compound, space group, system, theory, remark, result
rhombohedral BiFeO3, R3c, -, HSE, -, calculated E_g^dir 3.47 eV
La3CoSn7, Amm2, "(001) surface, no spin", r2SCAN+rVV10, -, γ_surf 0.90 J m-2
Cs2GeTe3, Cmc21, -, r2SCAN+rVV10, -, heat of formation -0.68 eV atom⁻¹
TiNb6Mo3, P21/m, -, r²SCAN, -, bulk modulus K 191 GPa
Ir2GaSn2, P63/mmc, -, r²SCAN, -, V/N 19.6 Å3/atom
LiTaO2, P63/mmc, interstitial C, r²SCAN, -, binding energy of a single interstitial C atom -5.00 eV; partial atomic volume of a single added C atom 15.0 Å3; M_tot(host cell + one C atom) − M_tot(host cell) 0.00 μ_B
Rb16Li7CuAl8H48, C2/m, -, r2SCANh, -, calculated E_gap with SO coupling 2.61 eV; calculated density 2.50 g cm⁻³; formation energy ΔE_cp relative to the most competing phases 9 meV atom⁻¹
NiVO4, Cmcm, neutral oxygen vacancy, r2SCAN+U, -, M_tot(with vacancy) − M_tot(pristine) 2 μ_B
Ni4Pt4Ga, I4/mmm, (301) surface, r²SCAN, -, γ_surf 1.76 J m-2
BaNi2Cu3, P6/mmm, -, r²SCAN, -, heat of formation 0.08 eV atom⁻¹
Na5TlF8, I-4, -, r2SCAN+rVV10, -, bulk modulus K 61 GPa
Al4B6O15, R3, "neutral oxygen vacancy, O-rich", HSE, -, E_f 6.51 eV
La3Zn2, P4/mbm, -, r²SCAN, -, V/N 29.2 Å3/atom
Ba3CaZr4O12, I4mm, (100) surface plane, r2SCAN+rVV10, from the mean of two faces 1.5 eV apart, CBM depth below vacuum (semi-local functional) 1.08 eV; semilocal ionisation potential IP = E_vac − E_V 4.86 eV
AgCd2AlTe4, I-42m, mercury on the aluminum site, "the study of a defect (r2SCAN+rVV10, against HSE06's band edges)", -, "defect formation energy E_f (E_F at midgap, most favorable chemical potentials) 0.21 eV"
IrZnIn, Pmmm, -, r²SCAN, -, heat of formation -0.28 eV atom⁻¹
Lu2Co2P2N, C2/m, -, r²SCAN, -, energy cost of the most favourable interchange of two atoms of different species 4.39 eV
SrLaPt, Pmmn, -, r2SCAN+rVV10, -, V/N 36.6 Å3/atom
MoGeAs, C2/m, (10-1) surface plane, r²SCAN, -, E_vac − E_F 4.76 eV
La2IrGa, Amm2, -, r²SCAN, -, bulk modulus K 68 GPa
BiAl31N32, P-43m, -, r²SCAN, -, heat of formation -1.49 eV atom⁻¹
ordered CdSe0.875S0.125, F-43m, (211) surface plane, r²SCAN, -, γ_surf 0.59 J m-2
Ca2RuO4, Pbca, (001) surface, RPBE, -, energy of hydrogen adsorption with the revised Perdew–Burke–Ernzerhof (RPBE) functional -0.27 eV; DFT-RPBE CH3 adsorption energy 1.13 eV; energy of adsorption of H minus that of CH3 using the Hammer–Hansen–Nørskov revised PBE (RPBE) functional -1.40 eV
Ca7MgTa32O88, P312, spin polarisation off, r²SCAN, -, V/N 12.8 Å3/atom
ScCuIn2, Cmcm, -, r²SCAN, -, V/N 19.7 Å3/atom
Ba2SrTi2O7, I4/mmm, -, a fit to the RPA's screening (on r2SCAN's bands), -, range-separation parameter 1.40 Å⁻¹
BiSc6Te3, P21/m, -, r²SCAN, -, bulk modulus K 61 GPa
Mg7Ag2, P-3m1, (10-10) surface plane, r²SCAN, -, E_vac − E_F 3.85 eV
Mn2Al13, P-1, -, r²SCAN, -, energy cost of the most favourable interchange of two atoms of different species 0.94 eV
ZnBeSi2N4, I-4, -, "derived from HSE06, and from the study of self-trapping (r2SCAN, with the carrier's self-interaction removed), with any spin-orbit correction", -, "calculated bandgap with any SOC correction, minus the depth of the hole polaron level 4.16 eV"
BaPb3-type YAl3, -, -, r²SCAN, -, G-modulus 56 GPa; Young's modulus 135 GPa
MnRhAl2, P4/mmm, -, r2SCAN+rVV10, -, V/N 13.3 Å3/atom